{"compound": "bare monoclinic ZrO2(-111)", "system": "surface Zr atom (bonded to 6 O, and to Cl of the adsorbate; 1.4 Å below the adsorbate-free surface's top heavy atom) beside intact adsorbed SiMe3Cl, coverage 0.75 per nm²", "method": "HSE06 ΔSCF on r²SCAN+rVV10 geometries", "remark": "its lab check passed, but had no case like this; at best metastable, as a reacted form is lower; less sure for a transition metal in a compound", "Zr 3d5/2 binding energy shift relative to the substrate peak [eV]": 0.13}
{"compound": "α-cristobalite SiO2(101) with 4.9 single silanols per nm²", "system": "Zr atom (in C7H13N2Zr; bonded to 2 N and 5 C, and to O of the surface) of the adsorbed product of the step O-Zr(C5H5)(NMe2)2* + NH3 → O-Zr(C5H5)(NH2)(NMe2)* + HNMe2 (earlier: ZrCp(NMe2)3 binds at O-H and loses NMe2 as HNMe2), coverage 0.61 per nm²", "method": "PBEsol ΔSCF on r²SCAN+rVV10 geometries", "remark": "not checked against measurements; the product may have lower forms; less sure for a transition metal in a compound", "core-level Zr 3d5/2 binding-energy shift (relative to Zr bonded to 3 N and 5 C in gaseous ZrCp(NMe2)3) [eV]": 1.03}